Computed values

a-SiO2 (4.1 OH/nm²), band of the bend of OH bonded to Si (mixed with the Si-O stretch of OH bonded to Si; motion of the slab's own bonds; the 2nd highest in wavenumber of 4 such; one mode per cell) at the reacting site before the step O-H* + Hf(NEtMe)4 → O-Hf(NEtMe)3* + HNEtMe, cell covering 1.5 square nanometres / r²SCAN+rVV10 (remark: one small patch, and a learned potential made the glass) / contribution of the assigned motion to the band 43 %
cubic CoSi2 in Fm-3m, free-standing (100) slab, 1.24 nm thick,, 9-atomic-layer slab, Si termination on both surfaces, ordered N overlayer adsorbed on the upper one at a coverage of 7.1 atoms/nm², 300 K, current ∥ [011] / PBEsol on rescaled r²SCAN geometries (remark: not checked against measurements) / ballistic-limit G/W (chemical potential shift Δμ = -0.2 eV) 10.0 G₀/nm / ballistic-limit G/W (chemical potential shift Δμ = -0.1 eV) 9.47 G₀/nm / ballistic-limit G/W (chemical potential shift Δμ = +0.1 eV) 8.85 G₀/nm / ballistic-limit G/W (chemical potential shift Δμ = +0.2 eV) 8.79 G₀/nm